Calculated properties

Crystal; Space group; Case; Method; Remark; Result
monoclinic HfO2; P21/c; Si on Hf's site next to a vacancy of Hf, charge -4, C1 symmetry, local vibrational mode: the 3rd highest of 3, mainly a stretch of O-Si; DFT-r2SCAN; "its lab check passed, but had no case like this; may lie within the host's longitudinal optical band"; "change in harmonic wavenumber when the defect's silicon-28 atom is replaced by silicon-30 -6.0 cm^-1; change in harmonic vibrational frequency on ¹⁸O labelling of one ¹⁶O lying 1.66 Å from the Si of the defect -28.2 cm^-1"
Si-I; -; Bi–Cl defect pair (Bi(Si)–Cl(i)), charge 0, C1 but nearly Cs symmetry, local vibrational mode: the only one, mostly of atoms other than the defect's Cl; DFT-r2SCAN; may depend on the cell's size and k-points; isotope shift of the harmonic wavenumber (³⁷Cl in place of ³⁵Cl at the defect's Cl) -1.2 cm-1
4H-SiC; P6_3mc; Cl–H defect pair (Cl(C)–H(i)), 4H polytype, charge 0, Cs symmetry, local vibrational mode: the highest of 3, mainly a stretch of Si-H; DFT-r2SCAN; -; "deuterium isotopic shift Δν in the harmonic approximation (D substituted for the defect H) -635.3 cm^-1; ν(H)/ν(D) (harmonic, H → D at the defect) 1.397"
low quartz (SiO2); -; C–C defect pair (CO–CSi), charge 0, C1 symmetry, local vibrational mode: the highest of 3, shared by the defect's C and C; DFT-r2SCAN; its lab check passed, but had no case like this; ¹²C→¹³C isotope shift of the harmonic frequency with both defect C atoms substituted -58.3 cm^-1
alpha-Al2O3; R-3c; interstitial O next to interstitial O, charge 0, C2 symmetry, local vibrational mode: the 4th highest of 4 found about its light atoms, mostly of atoms other than the defect's O and O; DFT-r2SCAN; "its lab check passed, but had no case like this; the structure may be metastable in r2SCAN; may lie within the host's longitudinal optical band"; harmonic isotopic frequency shift on replacing ¹⁶O with ¹⁸O at both O sites of the defect -1.8 cm^-1
beta-Si3N4; -; Al–H defect pair (Al(Si)–H(i)), charge 0, C1 symmetry, local vibrational mode: the 3rd highest of 5, a bend or wag of H across its bond to N; DFT-r2SCAN; -; change in harmonic vibrational frequency upon ¹⁵N labeling of one ¹⁴N located 1.06 Å from the H of the defect -1.8 cm^-1